Crystal, Theory, Hole impact ionization threshold energy [eV]
"3C-C (thickness 10 µm, doping 7e15 cm⁻³)", Golden-rule ionisation rates on PBE orbitals with energies corrected to HSE06, 7.74